Computed values

Calculations on Sb4As2Se3 (C2/m, no. 12) with r²SCAN+rVV10 yield a rigidity modulus of 21.7 GPa, a modulus of elasticity of 53.6 GPa, a Poisson ratio (ν) of 0.23, a density ρ of 5.83 g cm⁻³, a bulk modulus under hydrostatic loading of 26.8 GPa and a universal elastic anisotropy (A_U) of 2.9.
With r²SCAN+rVV10, we obtain for C5H5NO3SZn (P21/c, no. 14) a rigidity modulus of 7.8 GPa, a modulus of elasticity of 20.3 GPa, a Poisson ratio (ν) of 0.30, a density ρ of 2.22 g cm⁻³, a bulk modulus under hydrostatic loading of 12.5 GPa and a universal elastic anisotropy (A_U) of 4.9.
Calculations on SrScAu (P4/nmm, no. 129) with r2SCAN meta-GGA yield a rigidity modulus of 14.6 GPa, a modulus of elasticity of 39.5 GPa, a Poisson ratio (ν) of 0.35, a density ρ of 6.38 g cm⁻³, a bulk modulus under hydrostatic loading of 44.2 GPa and a universal elastic anisotropy (A_U) of 0.07.
With r²SCAN+U, we obtain for MgNiP2O7 (P21/c) a rigidity modulus of 66.0 GPa, a modulus of elasticity of 169 GPa, a Poisson ratio (ν) of 0.28, a density ρ of 3.59 g cm⁻³, a bulk modulus under hydrostatic loading of 125 GPa and a universal elastic anisotropy (A_U) of 0.38.
Calculations on ScVAl (Imma, no. 74) with r2SCAN meta-GGA yield a rigidity modulus of 55.6 GPa, a modulus of elasticity of 139 GPa, a Poisson ratio (ν) of 0.25, a density ρ of 3.75 g cm⁻³, a bulk modulus under hydrostatic loading of 90.8 GPa and a universal elastic anisotropy (A_U) of 0.49.
With r2SCAN meta-GGA, we obtain for NbRh3Zn2 (Cmmm, no. 65) a rigidity modulus of 71.7 GPa, a modulus of elasticity of 193 GPa, a Poisson ratio (ν) of 0.35, a density ρ of 10.4 g cm⁻³, a bulk modulus under hydrostatic loading of 208 GPa and a universal elastic anisotropy (A_U) of 0.80.
Calculations on La2PdAg2 (Amm2, no. 38) with r2SCAN meta-GGA yield a rigidity modulus of 16.1 GPa, a modulus of elasticity of 44.5 GPa, a Poisson ratio (ν) of 0.38, a density ρ of 7.88 g cm⁻³, a bulk modulus under hydrostatic loading of 62.2 GPa and a universal elastic anisotropy (A_U) of 1.2.
Calculations on Ba2NiIrO6 (Fm-3m, no. 225) with r²SCAN+U yield a rigidity modulus of 76.0 GPa, a modulus of elasticity of 194 GPa, a Poisson ratio (ν) of 0.27, a density ρ of 7.90 g cm⁻³, a bulk modulus under hydrostatic loading of 143 GPa and a universal elastic anisotropy (A_U) of 0.13.
Calculations on TaNbFe4 (F-43m, no. 216) with r2SCAN meta-GGA yield a rigidity modulus of 96.0 GPa, a modulus of elasticity of 246 GPa, a Poisson ratio (ν) of 0.28, a density ρ of 10.2 g cm⁻³, a bulk modulus under hydrostatic loading of 189 GPa and a universal elastic anisotropy (A_U) of 0.15.
With r2SCAN meta-GGA, we obtain for Mg3NpN4 (I4/mmm, no. 139) a rigidity modulus of 109 GPa, a modulus of elasticity of 267 GPa, a Poisson ratio (ν) of 0.23, a density ρ of 6.77 g cm⁻³, a bulk modulus under hydrostatic loading of 163 GPa and a universal elastic anisotropy (A_U) of 0.35.
Calculations on La2Rh4SnSb3 (P-4m2, no. 115) with r2SCAN meta-GGA yield a rigidity modulus of 41.2 GPa, a modulus of elasticity of 111 GPa, a Poisson ratio (ν) of 0.35, a density ρ of 8.97 g cm⁻³, a bulk modulus under hydrostatic loading of 123 GPa and a universal elastic anisotropy (A_U) of 0.18.
Calculations on Ba3Rh2O9 (R-3c, no. 167) with r2SCAN meta-GGA yield a rigidity modulus of 35.4 GPa, a modulus of elasticity of 92.7 GPa, a Poisson ratio (ν) of 0.31, a density ρ of 6.31 g cm⁻³, a bulk modulus under hydrostatic loading of 78.7 GPa and a universal elastic anisotropy (A_U) of 0.69.